Calculated properties

Within DFT (PBEsol), a neutral Ti vacancy in ScZrTi2P2 [I4mm] (30-atom cell, from the pure elements) is found to have an E<sub>form</sub> of 1.47 eV. Within r2SCAN meta-GGA, a neutral Nb vacancy in Nb2CuC [P63/mmc] (32-atom cell, from the pure elements) is found to have an E<sub>form</sub> of 3.50 eV.